Calculated properties

Crystal  Symmetry  Method  net magnetization [μB per atom]
Hf4Fe3Rh  P4/mmm  PBEsol  0.10
monoclinic Mn3AsCl2Br  Pm  LDA  2.05